Simulation summary

Formula & System & Theory & Result \\
\hline
RhCl3 + SiH3 → RhCl2 + SiH3Cl (abstraction, gas phase) & - & ωB97M-V//ωB97X-D3(BJ) & Eckart tunneling factor at the highest transition state (100 °C, doublet path) 1; Eckart tunneling factor at the highest transition state (200 °C, doublet path) 1; Eckart tunneling factor at the highest transition state (300 °C, doublet path) 1; Eckart tunneling factor at the highest transition state (400 °C, doublet path) 1 \\
gas-phase reaction RuCp2 + SiH(OSiH3)3 → RuHCp + Si(OSiH3)3(cyclo[CHCHCHCHCH]) & second reactant: a molecular model of a hydride; surface modeled: silica & ωB97M-V//ωB97X-D3(BJ) & κ_Eck at 100 °C for the highest-lying TS 1; κ_Eck at 200 °C for the highest-lying TS 1; κ_Eck at 300 °C for the highest-lying TS 1; κ_Eck at 400 °C for the highest-lying TS 1 \\
gas-phase ligand exchange between WOCl4 and AlH3 to form WH(O)Cl3 and AlH2Cl & - & ωB97M-V//ωB97X-D3(BJ) (ωB97X-V for some structures) & κ_Eck at 100 °C for the highest-lying TS 1; κ_Eck at 200 °C for the highest-lying TS 1; κ_Eck at 300 °C for the highest-lying TS 1; κ_Eck at 400 °C for the highest-lying TS 1 \\
the gas-phase ligand exchange Pt(CH3)2(CO)2 + BH3 → PtH(CH3)(CO)2 + BH2CH3 & - & ωB97M-V//ωB97X-D3(BJ) & κ_Eck at 100 °C for the highest-lying TS 1; κ_Eck at 200 °C for the highest-lying TS 1; κ_Eck at 300 °C for the highest-lying TS 1; κ_Eck at 400 °C for the highest-lying TS 1 \\
gas-phase reaction Mo(CO)5 + SiH3OH → MoH(OSiH3)(CO)5 & second reactant: a molecular model of a lone silanol, in its smallest model; surface modeled: silica & ωB97M-V//ωB97X-D3(BJ) & κ_Eck at 100 °C for the highest-lying TS 2.7; κ_Eck at 200 °C for the highest-lying TS 1.8; κ_Eck at 300 °C for the highest-lying TS 1.5; κ_Eck at 400 °C for the highest-lying TS 1.3 \\
gas-phase reaction MoO2Br2 + SiF(OH)(OSiH3)2 → MoO2(OSiF(OSiH3)2)Br + HBr & second reactant: a molecular model of a silanol beside a fluoride; surface modeled: silica & ωB97M-V//ωB97X-D3(BJ) & κ_Eck at 100 °C for the highest-lying TS 1.3; κ_Eck at 200 °C for the highest-lying TS 1.2; κ_Eck at 300 °C for the highest-lying TS 1.1; κ_Eck at 400 °C for the highest-lying TS 1.1 \\
gas-phase ligand exchange between ScCl3 and SiH2I2 to form ScCl2I and SiH2ClI & - & ωB97M-V//ωB97X-D3(BJ) & κ_Eck at 100 °C for the highest-lying TS 1; κ_Eck at 200 °C for the highest-lying TS 1; κ_Eck at 300 °C for the highest-lying TS 1; κ_Eck at 400 °C for the highest-lying TS 1 \\
gas-phase ligand exchange Rh(CH2CHCHCH2)Cp + AlCl3 → Rh(CH2CHCHCH2)Cl + AlCpCl2 & - & ωB97M-V//ωB97X-D3(BJ) & κ_Eck at 100 °C for the highest-lying TS 1; κ_Eck at 200 °C for the highest-lying TS 1; κ_Eck at 300 °C for the highest-lying TS 1; κ_Eck at 400 °C for the highest-lying TS 1 \\